At the rev-vdW-DF2 level, decomposition of adsorbed Ru(CH3)F4 to adsorbed RuF4 and adsorbed CH3 on the Ru(0001) surface (remark: further bonds break past the saddle) shows a Ru-C separation at the saddle point for the dissociating bond of 2.76 Å, an abs(ν$_{imag}$) at the TS, rigid slab of 37 cm-1, a Q$_{ads}$^TS (Bader, net) of -1.34 e and a zero-point energy correction to the forward activation energy of -0.04 eV.